Computed values

Task: estimate the TASK result for V_O near the m-HfO$_2$(001)/a-SiO$_2$ interface (2.0 Å into the amorphous SiO2 from interface 1, at a site bonded to 2 Si) (remark: one site in one model; a metastable level in HSE06; the same calculation in HSE06 missed its lab check).
Answer: Fermi level above the monoclinic HfO$_2$ VBM at which charge states +2 and +1 have equal formation energy 3.45 eV